Computed values

Formula	System	Method	Remark	Result
Si(001)-(2×1)-H surface with the in-plane lattice strained −3.0% from its unstrained value	reaction Si3H8(g) + H* → SiH3* + Si2H6(g) (exchange with a surface group; the molecule's Si atom gives one of its own H atoms to the leaving group, and takes the surface's) at a surface Si atom, lateral cell area of 2.22 nm²	HSE06-D3(BJ)//r2SCAN+rVV10	not checked against measurements	adsorption energy prior to reaction, negative for binding -0.62 eV; reaction energy after desorption of the gaseous product, relative to the separated reactants -0.33 eV; reaction energy from separated reactants to adsorbed products, before desorption -0.76 eV; desorption energy of the volatile product 0.44 eV
hydroxylated α-cristobalite SiO₂(101) with 4.9 single silanols per nm²	reaction O-SiMe3* + H → O-SiMe2* + CH4 (ligand's removal by a hydrogen atom; following O-H* + SiMe3(NMe2) → O-SiMe3* + HNMe2; the grafted Si is bonded to one O of the surface), lateral cell area of 1.63 nm²	RPBE//r2SCAN+rVV10	not checked against measurements	adsorption energy prior to reaction, negative for binding 0.01 eV; reaction energy after desorption of the gaseous product, relative to the separated reactants -0.99 eV; reaction energy from separated reactants to adsorbed products, before desorption -0.86 eV; desorption energy of the volatile product -0.13 eV
hydrogen-terminated (100) surface of Si₀.₅Ge₀.₅ (2×1 reconstruction, one H per dimer atom)	reaction Si-H* + WF6 → Si-WF5* + HF (ligand exchange on a hydrogen-ended surface), lateral cell area of 1.22 nm²	HSE06-D3(BJ)//r2SCAN+rVV10	not checked against measurements; one random arrangement of the alloy	adsorption energy prior to reaction, negative for binding -0.41 eV; reaction energy after desorption of the gaseous product, relative to the separated reactants 0.63 eV; reaction energy from separated reactants to adsorbed products, before desorption 0.53 eV; desorption energy of the volatile product 0.10 eV
m-ZrO₂(1̄11) fluorinated to 18.0 F per nm²	ligand transfer F* + AlCl3 → Cl* + AlFCl2, which hands Cl to a top Zr atom (originally bonded to 5 F and 3 O), A = 1.33 nm² per surface cell	rev-vdW-DF2//r2SCAN+rVV10	not checked against measurements; the starting site has a lower form; the surface is metastable, as it has a lower form	pre-reaction adsorption energy, negative for a bound state -1.13 eV; ΔEr from isolated reactants to desorbed products 0.15 eV; reaction energy from the separated reactants to the adsorbed products, before desorption -0.40 eV; energy to desorb the gaseous product 0.56 eV
Ge(111), with one H on each top Ge atom	reaction Ge-H* + MoO2Cl2 → Ge-MoO2Cl* + HCl (ligand exchange on a hydrogen-ended surface), 1.25 nm² cell	HSE06-D3(BJ)//r2SCAN+rVV10	not checked against measurements	adsorption energy prior to reaction, negative for binding -0.52 eV; reaction energy after desorption of the gaseous product, relative to the separated reactants 0.10 eV; reaction energy from separated reactants to adsorbed products, before desorption 0.06 eV; desorption energy of the volatile product 0.04 eV
non-crystalline Si₃N₄ with surface concentrations [NH₂] = 4.3 nm⁻² and [NH] = 4.3 nm⁻²	etch step (*N)2(*NH)Si(NH2) + HF(g) → (*N)2(*NH)SiF + NH3(g) (HF replacing NH2, with a neighbouring group of the surface as the proton's relay), reaction site: Si, initial bonds to N: 1.71, 1.71, 1.81 and 1.85 Å, bond broken: 1.71 Å, cell area: 1.16 nm²	r2SCAN+rVV10	not checked against measurements; one patch of a glass that a learned potential made; one site of one small amorphous model; the surface is metastable, as it has a lower form	pre-reaction adsorption energy (negative = favorable) -0.64 eV